Calculated properties

| compound | case | method | remark | result |
|---|---|---|---|---|
| dissociation of adsorbed CH₃CH₂OH to adsorbed CH₃CHOH and H on Rh(111) with 1.9 preadsorbed acetylacetonate ligands per nm² | 1.57 nm² cell, acac: acetylacetonate | r²SCAN+rVV10//rev-vdW-DF2 | not checked against measurements; the slab's lower magnetic state isn't used | reaction energy with each species adsorbed separately 0.21 eV |
| the reaction CHCCH* → CHCC* + H* on Al/Ru-terminated RuAl(110) | - | rev-vdW-DF2 | not checked against measurements | reaction energy with each species adsorbed separately -0.28 eV |
| the reaction CH3CH2I* → C2H5* + I* on Ir(111) precovered with 1.9 (EtCp) per nm² | 1.61 nm² cell | r²SCAN+rVV10//rev-vdW-DF2 | not checked against measurements | reaction energy with each species adsorbed separately -1.45 eV |
| surface step Al(C₂H₅)₃F* → Al(C₂H₅)₂F* + C₂H₅* on Al-terminated ZrAl₃(110) with the D0₂₃ structure | - | RPBE//rev-vdW-DF2 | this method puts whole depositions too far uphill | reaction energy with each species adsorbed separately -0.29 eV |
| La₂Si₂O₇ (amorphous) | reaction La-O + H2 → La-H + H-O of one molecule with one La-O bond, attack at La 7-fold coordinated by O, leaving O 3-fold coordinated by La at 109° and 110° to the reacting bond, one 2.36 Å bond chosen for low TS and product energies | r²SCAN on r²SCAN+rVV10 geometries | the same calculation in r2SCAN+rVV10 missed its lab check on reaction energies; a learned potential made the glass; other bonds change too; the search is unsure in glasses with a metal; the attacked bond doesn't fully break | E(product) − E(empty glass) − E(free molecule) -0.09 eV |
| hydrogen abstraction from N₂H₄* by acac*, yielding NH₂NH* and Hacac*, on Pt(111) | Hacac: acetylacetone (enol), acac: acetylacetonate | rev-vdW-DF2 | not checked against measurements | reaction energy with each species adsorbed separately -0.33 eV |
| Co(0001) with a terrace F coverage of 10.7 nm⁻² | etch step *CoF + *F → CoF2(g) (the Co is an adatom, and takes F from the terrace), periodic surface cell, 0.84 nm² in area | RPBE//r²SCAN+rVV10 | not checked against measurements | ΔE_rxn (to adsorbed products) -0.26 eV; reaction energy to the most stable adsorbed product state found -0.55 eV |
| SiH₂Cl₂* → SiHCl₂* + H* on Br-precovered, Si-terminated NbSi₂(101̄2) (6.5 Br/nm²) | slab area 1.53 × 10⁻¹⁴ cm² per cell | r²SCAN+rVV10//rev-vdW-DF2 | not checked against measurements; the surface itself rearranges; an adsorbed state may be short-lived | reaction energy with each species adsorbed separately 0.42 eV |
| HfSiO₄ (amorphous) | reaction Hf-O + HBr → Hf-Br + H-O of one molecule with one Hf-O bond, scissile bond of 1.95 Å chosen to give a low-energy product, attacked Hf center 6-fold coordinated by O, departing O 2-fold by Hf with a bond angle of 107° | r²SCAN on r²SCAN+rVV10 geometries | the same calculation in r2SCAN+rVV10 missed its lab check on reaction energies; a learned potential made the glass; other bonds change too; the search is unsure in glasses with a metal; the molecule splits at another bond first; the attacked bond doesn't fully break | E(product) − E(empty glass) − E(free molecule) -0.98 eV |
| hydroxylated α-Al₂O₃(0001), with 15.3 bridging OH per nm² | reaction O-H* + Y(MeCp)3 → O-Y(MeCp)2* + MeCpH (first ligand exchange), simulation box cross-sectional area: 1.37 nm2 | rev-vdW-DF2//r²SCAN+rVV10 | not checked against measurements | reaction energy with reactants and products at infinite separation -0.02 eV; overall reaction energy at the most favourable site found (isolated reactants → isolated products) -0.57 eV; ΔE (separated reactants → adsorbed products, before desorption) -0.48 eV; ΔE_des (gaseous product) 0.46 eV |
| La₂O₃ (amorphous) | reaction La-O + NH3 → La-NH2 + H-O of one molecule with one La-O bond, attack at the La of one LaO6 unit, on a typical 2.36 Å bond whose leaving O is shared by 4 La at 100°, 120° and 133° to it | rev-vdW-DF2 on r²SCAN+rVV10 geometries | the same calculation in r2SCAN+rVV10 missed its lab check on reaction energies; a learned potential made the glass; other bonds change too; the search is unsure in glasses with a metal; the attacked bond doesn't fully break | E(product) − E(empty glass) − E(free molecule) 0.53 eV |
| CHOH* dissociation to HCO* and H* on Mo/Si-terminated t-MoSi₂(110) | - | optB88-vdW//rev-vdW-DF2 | not checked against measurements | reaction energy with each species adsorbed separately -1.03 eV |
| the reaction CH2NH2* → CH2NH* + H* on Al-terminated Ni2Al3(10-11) | - | optB88-vdW//rev-vdW-DF2 | not checked against measurements | reaction energy with each species adsorbed separately -0.43 eV |
| amorphous SiO2 with 4.1 OH per nm² | reaction O-H* + O-Y(MeCp)2* → (O)2Y(MeCp)* + MeCpH (later ligand exchange; following O-H* + Y(MeCp)3 → O-Y(MeCp)2* + MeCpH; the grafted Y is bonded to one O and one OH of the surface), 1.45 nm² cell | rev-vdW-DF2//r²SCAN+rVV10 | not checked against measurements; one patch of a glass that a learned potential made | energy of the separated products relative to the initial state 1.79 eV; best-site reaction energy to the separated products 1.24 eV; ΔE_rxn to the adsorbed products, prior to product desorption -0.02 eV; ΔE_des (gaseous product) 1.81 eV |
| fluorinated monoclinic HfO₂(1̄11) surface at a F coverage of 18.3 nm⁻² | ligand transfer F* + SiFCl3 → Cl* + SiF2Cl2, which hands Cl to a top Hf atom (originally bonded to 5 F and 3 O), periodic surface cell, 1.31 nm² in area | HSE06-D3(BJ)//r²SCAN+rVV10 | not checked against measurements; other bonds change too; the product has a lower form; the starting site has a lower form; the surface is metastable, as it has a lower form | ΔE (separated reactants → separated products) 0.64 eV; E_des(product) 0.85 eV |
| amorphous Si3N4 with 4.3 NH2 and 4.3 NH per nm² | etch step (*N)SiF3 + HF(g) → *NH + SiF4(g) (HF breaking the last Si-N back bond; once the site has reacted with 2 HF; the site also has a dative bond to *NH2), at the Si that starts bonded to F at 1.61, F at 1.61, F at 1.63, N at 1.73 and N at 2.15 Å, whose 1.73 Å bond breaks, 1.16 nm² cell | RPBE//r²SCAN+rVV10 | not checked against measurements; its edge-sharing tetrahedra may be unusually reactive; one patch of a glass that a learned potential made; one site of one small amorphous model; the surface is metastable, as it has a lower form | ΔE_rxn with reactants and products at infinite separation -1.09 eV; energy of the adsorbed products relative to the separated reactants -0.98 eV; E_des of the gaseous product -0.11 eV |
| the reaction AlClF2* → AlClF* + F* on Al-terminated NiAl(100) | - | RPBE//rev-vdW-DF2 | this method puts whole depositions too far uphill | reaction energy with each species adsorbed separately -0.06 eV |
| BH₃* → BH₂* + H* on Mo(321) already carrying 3.0 × 10¹⁴ (CH₃)₃CN/cm² | slab area 1.67 × 10⁻¹⁴ cm² per cell | r²SCAN+rVV10//rev-vdW-DF2 | not checked against measurements; the layer rearranges into a lower form than its reference; the layer has a lower arrangement that the search missed; the search may have missed a lower arrangement of the layer | reaction energy with each species adsorbed separately -0.77 eV |
| the reaction SiHI* → SiH* + I* on Si/Ti-terminated Ti5Si3(0001) | - | optB88-vdW//rev-vdW-DF2 | not checked against measurements; the program warned about an electronic state | reaction energy with each species adsorbed separately -1.03 eV |
| formation of Ni(CO)₃* and CO* from Ni(CO)₄* on the Si-terminated (111) face of NiSi₂ precoated with silicon at 15.6 at./nm² | slab area 1.15 × 10⁻¹⁴ cm² per cell | rev-vdW-DF2 | this method puts whole depositions too far uphill | reaction energy with each species adsorbed separately 0.10 eV |
| reaction Co(CH3C(O)CC(CH3)O)(acac)2* → Co(acac)2* + CH3C(O)CC(CH3)O* on Co/Si-terminated CoSi2(110) | acac: acetylacetonate | rev-vdW-DF2 | this method puts whole depositions too far uphill; the surface itself rearranges | reaction energy with each species adsorbed separately -0.90 eV |
| the reaction HCOOH* → HCOO* + H* on Ru(0001) precovered with 0.6 cymene per nm² | 1.59 nm² cell, cymene: p-cymene | r²SCAN+rVV10//rev-vdW-DF2 | not checked against measurements | reaction energy with each species adsorbed separately -1.23 eV |
| elementary reaction CH₃NCCH* → CH₃N* + CHC* on the Sc–Si termination of ScSi(010) (indices for a cell with c < a < b) | - | rev-vdW-DF2 | not checked against measurements | reaction energy with each species adsorbed separately 0.88 eV |
| Si₃H₈* → SiH₃SiH₂SiH₂* + H* on Mo₃Si(110), Si-terminated, 3.7 PF₃ nm⁻² precoverage | slab area 1.35 × 10⁻¹⁴ cm² per cell | RPBE//rev-vdW-DF2 | not checked against measurements; the layer rearranges into a higher form than its reference, and a lower one may exist | reaction energy with each species adsorbed separately -0.27 eV |